DFT results

Within r²SCAN, amorphous Al81Y19 oxynitride with 21% N (remark: a learned potential made the glass) is found to have a static dielectric constant ε0 of 10.6.

Within r²SCAN, amorphous Al53B47 oxide (remark: a learned potential made the glass) is found to have a static dielectric constant ε0 of 6.08.

Within r²SCAN, melt-quenched amorphous silicon boron oxynitride (Si0.9B0.1O0.653N0.865) (remark: a learned potential made the glass) is found to have a static dielectric constant ε0 of 6.46.

melt-quenched amorphous Sn0.52Al0.3In0.18O1.76 was studied in r²SCAN (remark: a learned potential made the glass), where its static dielectric constant ε0 equals 14.3.

melt-quenched amorphous silicon calcium oxynitride (Si0.6Ca0.4O0.671N0.619) was studied in r²SCAN (remark: a learned potential made the glass), where its static dielectric constant ε0 equals 10.6.

Within r²SCAN, melt-quenched amorphous Si0.58Mg0.42O1.58 (remark: a learned potential made the glass) is found to have a static dielectric constant ε0 of 6.23.

Within r²SCAN, melt-quenched amorphous aluminum silicon oxynitride (Al0.69Si0.31O1.183N0.315) (remark: a learned potential made the glass) is found to have a static dielectric constant ε0 of 7.88.

amorphous Si66Al24B10 oxide was studied in r²SCAN (remark: a learned potential made the glass), where its static dielectric constant ε0 equals 4.42.

amorphous Sn57Ga35In8 oxide was studied in r²SCAN (remark: a learned potential made the glass), where its static dielectric constant ε0 equals 13.9.

melt-quenched amorphous silicon yttrium calcium strontium oxynitride (Si0.53Y0.34Ca0.07Sr0.06O1.3N0.266) was studied in r²SCAN (remark: a learned potential made the glass), where its static dielectric constant ε0 equals 10.8.

amorphous Si78Al22 oxynitride with 68% N was studied in r²SCAN (remark: a learned potential made the glass), where its static dielectric constant ε0 equals 7.87.

melt-quenched amorphous zirconium hafnium yttrium oxynitride (Zr0.59Hf0.27Y0.14O0.772N0.772) was studied in r²SCAN (remark: a learned potential made the glass), where its static dielectric constant ε0 equals 26.6.